Crystal & Symmetry & System & Method & Remark & Result \\
\hline
Cd6SSe4Te & Cm & neutral Cd monovacancy (V_Cd) (site 5 of 6), 36-atom cell & r2SCAN & - & mean outward shift of the defect site's first shell of neighbours -0.176 Å; largest shift of a host atom 0.201 Å \\
BaSnS3 & Pnma & (010) surface, 3.9 Å film & r2SCAN & - & surface energy 0.23 J/m² \\
iridium platinum germanide (IrPtGe2) & P21/m & (010)-oriented surface, 7.4 Å film & v2-sregTM & - & work function 4.79 eV \\
Ti4Rh5Cu intermetallic & P4/mmm & - & r2SCAN & - & density of states within about 0.4 eV of the Fermi level 0.814 states/eV per atom \\
TaNbMo2 intermetallic & Pmmm & - & AM05 & - & density of states within about 0.4 eV of the Fermi level 0.718 states/eV per atom \\
TiTa2Nb2 intermetallic & C2/m & (110)-oriented surface, 8.7 Å film & HISS & - & work function 3.91 eV \\
ScHfPd4Ga2 intermetallic & P-6m2 & W dopant on a Hf site (W_Hf), 1 in 4 & r2SCAN & - & density of states within about 0.4 eV of the Fermi level 0.511 states/eV per atom \\
zirconium aluminum phosphide (Zr6Al2P) & P-62m & - & MACE-MPA-0 (machine-learned potential) & without LO-TO splitting & highest zone-center phonon frequency 258 cm⁻¹ \\
C2SeSnZr4 & P-6m2 & neutral antisite Se on the C sublattice (Se_C), 32-atom cell & BLYP & doubtful & density of states within about 0.4 eV of the Fermi level 0.342 states/eV per atom \\
Cd3Mg2SSe4 & Cm & neutral Mg monovacancy (V_Mg) (next to 3 S and 1 Se), 30-atom cell & LDA & doubtful: the moment doesn't fit the electron count, so bands are partly filled on this k-mesh & net spin moment of the cell 1.551 μB; largest spin moment on one atom 0.170 μB \\
Mg6Y2Zr intermetallic & P6/mmm & (10-10)-oriented surface, 7.7 Å film & WC & - & surface energy 1.07 J/m² \\
Sr2MgGa3Sn4 intermetallic & C222 & neutral Sn monovacancy (V_Sn) (site 3 of 3), 30-atom cell & LDA & - & density of states within about 0.4 eV of the Fermi level 0.435 states/eV per atom \\